Calculated properties

r2SCAN+rVV10 run on amorphous Si3N4 slab bearing 4.3 NH2 and 4.3 NH per square nanometer of surface, band of the symmetric N-H stretch of NH2 bonded to Si (2 modes per cell) at the reacting site before the step N-H* + Hf(NMe2)4 → N-Hf(NMe2)3* + HNMe2, 1.2 nm² per periodic cell (remark: not checked against measurements; one small patch, and a learned potential made the glass) finished: infrared intensity per cell for polarization perpendicular to the surface = 2.5 km/mol
PBEsol ΔSCF on r2SCAN+rVV10 geometries run on bare C54-phase TiSi2(001), surface Si atom (bonded to 4 Ti and Si, and to Ti of the adsorbate; 0.1 Å above the adsorbate-free surface's top heavy atom) beside reacted TiCp(NMe2)3 (split into C6H18N3Ti (on Si and Ti) and C5H5 (on Ti)), θ = 0.64 nm⁻² (remark: its lab check passed, but had no case like this; the thin slab distorts; the surface is metastable, as it has a lower form; other products may be lower) finished: Si 2p3/2 BE (vs. EF, one-point calibration to experiment) = 99.23 eV, ΔBE(Si 2p3/2) vs. the substrate peak = 0.07 eV
HSE06 on r2SCAN geometries run on Ga-Zn-O in the amorphous phase (Ga:Zn at. ratio 1:2), Zn atom (bonded to 4 O; 2.51 Å from the defect) at interstitial H (charge +1; as a hydroxyl; nearest metals Ga at 2.4 Å, Zn at 2.5 Å, Zn at 2.6 Å, Zn at 2.8 Å and Ga at 2.9 Å) (remark: such values missed their lab check; a learned potential made the glass; includes a lasting rearrangement of the glass) finished: ⁶⁷Zn quadrupolar coupling constant C_Q = -26.2 MHz
HSE06 on r2SCAN geometries run on amorphous In-Ga-Zn oxide (In:Ga:Zn = 2:3:1), O atom (bonded to 3 In and 1 Zn; to 3 In without the defect; 3.51 Å from the defect) at an O vacancy holding one H (charge +1; as H on metal; the missing O was bonded to 2 In and 2 Ga; nearest metals In at 2.1 Å, Ga at 2.2 Å, Ga at 2.4 Å, In at 2.5 Å and Zn at 2.9 Å) (remark: such values missed their lab check; a learned potential made the glass) finished: C_Q(¹⁷O) = 4.99 MHz
rev-vdW-DF2 run on diamond(111), with one H on each top C atom, ordered monolayer of the alkyne C14H26 (C-H* + R-C≡CH → C-CH=CHR*, R = dodecyl) (remark: this kind of calculation missed its lab check) finished: most favourable monolayer density in terms of energy per molecule (of 3.65, 4.56 and 5.21) = 4.56 molecules/nm²
r2SCAN+rVV10 run on ClF3 on clean In0.5Ga0.5As(110), undissociated, 0.69 molecules/nm² (remark: partly dissociated, with a bond stretched by over 18%; the alloy is an ordered stand-in; at best metastable, as a reacted form is lower in r2SCAN+rVV10) finished: net charge of the adsorbed species by Bader partitioning = -0.92 e, ΔE_vac on adsorption = 0.72 eV
r2SCAN meta-GGA run on Mn at the Ru(0001)/TiN(001) coincidence interface, substituting for Ru 1.4 Å from the interface plane, one solute atom per 1.01 nm², matched at 16:11 surface cells, rotated by 4.3°, TiN strained by 3.1% and -0.2% (remark: not checked against measurements; an idealized interface, with no sites tried inside the TiN) finished: E_seg relative to a substitutional site in bulk Ru (negative if bound) = -0.40 eV
rev-vdW-DF2//r2SCAN+rVV10 run on hexafluoroacetylacetone (enol) adsorbed on α-cristobalite SiO2(101) with 4.9 F per nm², undissociated, 0.61 molecules/nm² (remark: not checked against measurements) finished: adsorption energy E_ads (negative = exothermic) = -0.41 eV
optB88-vdW on rev-vdW-DF2 geometries run on pristine TiC(100), ordered monolayer of the phosphonic acid C8H19O3P (R-PO(OH)2 → RPO3H* + ½ H2, R = octyl), packing density 3.57 molecules/nm², 1 per supercell (remark: not checked against measurements; noisy by about 0.05 eV) finished: substrate work function before coating = 4.71 eV
PBEsol ΔSCF on r2SCAN+rVV10 geometries run on O(2×2)/Ru(0001) surface with hcp-site O at 1/4 ML coverage, Cl atom (in CH3ClSi; bonded to Si, and to Ru of the surface) of reacted SiMeCl3 (split into CH3ClSi (on O and Ru) and 2 × Cl (on Ru)), θ = 0.99 nm⁻² (remark: not checked against measurements; other products may be lower) finished: core-level Cl 2p3/2 binding-energy shift (relative to Cl bonded to Si in gaseous SiMeCl3, after adding the adsorbate-free surface's work function) = -2.16 eV
transition-state theory on rev-vdW-DF2//r2SCAN+rVV10 run on Ge(111) with a monolayer of H (one on each outermost Ge atom), etch step (*Ge)2Ge(OH)2 + HF(g) → (*Ge)GeF(OH)2 + *GeH (HF breaking the Ge-Ge back bond; once the site has reacted with 1 H2O), A_cell = 1.25 nm² (remark: r2SCAN+rVV10 missed its lab check on barriers; a higher saddle may lie on the way) finished: log10 of the elementary-step rate per free surface site in s⁻¹ from the gas at p = 1 Torr and T = 25 °C = -14.7, log10 of the elementary-step rate per free surface site in s⁻¹ from the gas at p = 1 Torr and T = 250 °C = -7.3, log10 of the elementary-step rate per free surface site in s⁻¹ from the gas at p = 1 Torr and T = 600 °C = -3.3, log10(k/s⁻¹) for barrier crossing from the adsorbed state at 25 °C = -13.5, log10(k/s⁻¹) for barrier crossing from the adsorbed state at 250 °C = -2.1, log10(k/s⁻¹) for barrier crossing from the adsorbed state at 600 °C = 4.0
r2SCAN+rVV10 run on a shorted capacitor of tetragonal (P4mm) BaTiO3 (001) between O-ended RuO2(110) electrodes, 11 cation planes thick, ending in BaO, rutile RuO2 strained to fit the film, single domain, polarity named as it started, planes counted from the interface that the polarization points away from (remark: not checked against measurements; the film didn't stay uniform, so its phase and any polarization are only the starting ones; an interface reacted) finished: N(EF) in cation plane 7 = 1.5e-06 per eV per cation, N(EF) in cation plane 8 = 0.00014 per eV per cation, N(EF) in cation plane 9 = 0.00010 per eV per cation, N(EF) in cation plane 10 = 0.0030 per eV per cation, N(EF) in cation plane 11 = 0.014 per eV per cation
HSE06-D3(BJ)//r2SCAN+rVV10 run on amorphous HfO2 (6.7 F nm⁻²), etch step *HfF5 + HF(g) → *HfF5-F + H (on 1 O) (HF splitting its H-F bond), at a site where one Hf atom starts bonded to F at 1.89, F at 2.06, F at 2.09, F at 2.15, F at 2.16, O at 1.96 Å, 1.19 nm² cell (remark: not checked against measurements; one patch of a glass that a learned potential made; one site of one small amorphous model; the surface is metastable, as it has a lower form) finished: adsorption energy before reaction (negative if bound) = -0.42 eV, reaction energy with the separated reactants as the zero of energy = -0.41 eV
DD-PBE0 on HSE06 geometries run on beta-Ga2O3, zirconium on the gallium site paired with an oxygen interstitial, charge 0, spin 1/2, on the Ga site with 6 O at a mean 2.00 Å, about C1 symmetry, nucleus: Zr with 7 O at 2.05 to 2.24 Å, part of the defect, 2.08 Å from the atom with the most spin (remark: this charge is never the stable one; the isotropic part is numerically unsure by about 3 MHz; the isotropic part lacks core polarization) finished: isotropic component of the ⁹¹Zr hyperfine tensor = 16.2 MHz
r2SCAN-D4/SMD//B3LYP-D4 with no outer waters run on aqueous conversion of [Co(C5H7O2)(OH)(H2O)3]⁺ (octahedral, singlet, ligand bound by 2 carbonyl O) to [Co(C5H7O2)(OH)(H2O)3]⁺ (octahedral, quintet, ligand bound by 2 carbonyl O), ligand, in any protonation state: acetylacetonate (remark: not checked against measurements) finished: ΔG°(25 °C) = 22.1 kJ mol⁻¹
r2SCAN+rVV10 run on a-InGaZnO4 (6.9 OH/nm²), band of the symmetric Si-O stretch of O bonded to Ga and Si (mixed with the Ga-O stretch of O bonded to Ga and Si; one mode per cell) at the reacting site after the step O-H* + O-Si(SiCl3)Cl2* → (O)2Si(SiCl3)Cl* + HCl (earlier: Si2Cl6 binds at O-H and loses Cl as HCl; SiCl3 = trichlorosilyl), 1.2 nm² per periodic cell (remark: such values missed their lab check in r2SCAN+rVV10; one small patch, and a learned potential made the glass; the product may have lower forms) finished: harmonic vibrational frequency = 942 cm⁻¹, harmonic band position after H → D exchange = 943 cm⁻¹
PBE0-D3(BJ) on r2SCAN+rVV10 geometries run on La2O3 with an amorphous structure, reaction La-O + H2 → La-H + H-O of one molecule with one La-O bond, at one 2.39 Å bond selected for low transition-state and product energies, attacked La coordinated by 6 O, leaving O by 3 La, La–O–La angles of 105° and 106° to the breaking bond (remark: not checked against measurements; a learned potential made the glass; the search is unsure in glasses with a metal) finished: ΔE(free molecule + empty glass → pre-reaction complex) = 0.04 eV
HSE06 hybrid DFT run on an N dangling bond (backed by three Ga) with added H near the interface of Si3N4 on the polar faces of GaN, 1.1 Å into the GaN from interface 2, the N face, (000-1), of GaN against Si3N4 (remark: one site in one model; shallow levels aren't counted; a lower structure may be missing) finished: thermodynamically stable charge state for all Fermi levels in the GaN gap = 0.00 e
HSE06 on r2SCAN geometries run on amorphous In-Ga oxide (In:Ga = 2:1), O atom (bonded to 2 In and 2 Ga; to 1 In and 2 Ga without the defect; 3.45 Å from the defect) at interstitial H (charge +1; as a hydroxyl; nearest metals In at 2.6 Å, In at 2.8 Å, In at 2.8 Å, Ga at 3.3 Å and In at 3.6 Å) (remark: such values missed their lab check; a learned potential made the glass) finished: C_Q(¹⁷O) = 3.40 MHz
G0W0@ωB97X-D3(BJ)//ωB97X-D3(BJ) run on gaseous LuO, name: lutetium monoxide (remark: not checked against measurements) finished: ionisation energy of occupied level 7, counted from the highest, degenerate levels grouped = 35.9 eV
HSE06+D3(BJ)//r2SCAN+rVV10 run on 6-atom cobalt cluster on the bare (110) surface of rutile TiO2, most stable structure located, not reacted with the substrate (remark: the same calculation in r2SCAN+rVV10 missed its lab check; includes a change of depth between the clusters; another search's cluster is lower in this method; the program warned about an electronic state; depends on the slab's thickness) finished: energy required to break up into separate 4- and 2-atom clusters on the surface = 1.37 eV
HSE06 on r2SCAN geometries run on amorphous multicomponent oxide with In, Ga and Zn cations in a mole ratio of 1:2:1, In atom (bonded to 6 O at 2.12 to 2.61 Å), non-defective cell, melt-quench realization 7 (remark: such values missed their lab check, which had only other elements; a learned potential made the glass) finished: ¹¹⁵In nuclear quadrupole coupling constant (C_Q) = 327 MHz
BEEF-vdW on rescaled rev-vdW-DF2 geometries run on subsurface interstitial F under the stepped Ir(211) surface, the most weakly bound atom of an adsorbed layer of 9.6 F atoms/nm² (7 per cell), with the others left on the surface, most stable site up to 2.15 Å deep (remark: the same calculation in rev-vdW-DF2 missed its lab check on pure metals; metastable, as a structure with a displaced host atom lies over 1 eV lower) finished: E_rel with respect to F_ads = 5.16 eV
r2SCAN meta-GGA run on Mo3Al (Pm-3n), Cr3Si-type structure, in shear on (001) along [010], other stresses relaxed finished: interatomic distance of the most elongated Mo-Al neighbor pair at 38.5% applied shear strain = 3.328 Å
HSE06 hybrid DFT run on monoclinic ZrO2 (P21/c, no. 14), indium on the zirconium site, charge 0, spin 1/2, about C1 symmetry, nucleus: O with 3 Zr at 2.10 to 2.17 Å and 1 O at 2.33 Å, 2.33 Å from the atom with the most spin (remark: a lower, rearranged state exists) finished: isotropic hyperfine parameter a for ¹⁷O = -46.8 MHz, ¹⁷O dipolar hyperfine coupling T (A∥ = a_iso + 2T) = -46.3 MHz, ¹⁷O nuclear quadrupole coupling e²Qq/h = -4.36 MHz, EFG asymmetry (Vxx − Vyy)/Vzz = 0.28, net spin within the atom's Voronoi cell = 0.283 electrons, atomic s spin population ρs (PAW sphere) = 0.008 electrons
HSE06 hybrid DFT run on wurtzite AlN, germanium on the aluminum site paired with sulfur on the nitrogen site, charge -1, spin 1/2, about Cs symmetry, nucleus: Al with 4 N at 1.86 to 1.91 Å, 4.79 Å from the atom with the most spin, mean of 3 alike (remark: the isotropic part lacks core polarization) finished: isotropic ²⁷Al HFCC = 13.8 MHz, ²⁷Al anisotropic hyperfine constant b (A∥ = a + 2b) = 0.84 MHz
r2SCAN meta-GGA run on BN (F-43m), Be on B's site next to interstitial H, charge 0, Cs symmetry, local vibrational mode: the highest of 2, mainly a stretch of N-H finished: fractional contribution of the defect's hydrogen atom to the kinetic energy of the mode = 0.94, fractional contribution to the kinetic energy of the mode from one nitrogen atom located 1.02 Å from the defect hydrogen = 0.06, angular deviation from ⟨110⟩ of the motion of the hydrogen atom in the defect = 16 °
r2SCAN meta-GGA run on Pd (Fm-3m, no. 225), under uniaxial tension along [100], all other stress components relaxed (remark: a lower, probably false magnetic state was set aside; past the first instability in r2SCAN) finished: strain perpendicular to both the pulling direction and [010] at 37.5% axial extension = -7.0 %, strain perpendicular to both the pulling direction and [010] at 40% axial extension = -7.2 %, strain perpendicular to both the pulling direction and [010] at 42.5% axial extension = -7.3 %, strain perpendicular to both the pulling direction and [010] at 45% axial extension = -7.4 %
rev-vdW-DF2 run on reaction Si3H8* → SiH3SiHSiH3* + H* on Si-terminated tetragonal MoSi2(112) precovered with 3.6 (Cp) per nm², slab cell with a surface area of 1.65 nm² (remark: not checked against measurements; the layer rearranges into a higher form than its reference, and a lower one may exist; the search may have missed a lower arrangement of the layer) finished: reaction energy for separately adsorbed reactants and products = 0.30 eV
optB86b-vdW on r2SCAN geometries run on TiSi (Pnma), Cu migration by the vacancy mechanism, on Ti's site, paired with a vacancy of Ti, axes b < c < a (remark: not checked against measurements) finished: Eb(solute–vacancy), with Eb > 0 for attraction = 0.26 eV
rev-vdW-DF2//r2SCAN+rVV10 run on I/Si(111), coverage 2.6 I nm⁻², adsorbed on the clean 2×2 adatom/rest-atom reconstruction, reaction HI(g) → I(surface) + 1/2 H2(g), 1.53 nm² slab cell (remark: r2SCAN+rVV10 missed its lab check on metals; a rebuilt layer, which a real surface needn't reach) finished: mean reaction energy between zero coverage and this coverage = -1.88 eV
HSE06 on r2SCAN geometries run on Ga-Zn-O in the amorphous phase (Ga:Zn at. ratio 5:1), O atom (bonded to 3 Ga; 3.01 Å from the defect) at an O vacancy (charge 0; the missing O was bonded to 2 Ga and 1 Zn; nearest metals Zn at 1.6 Å, Ga at 1.7 Å, Ga at 1.7 Å, Ga at 3.2 Å and Ga at 3.7 Å) (remark: such values missed their lab check; a learned potential made the glass) finished: C_Q(¹⁷O) = 6.61 MHz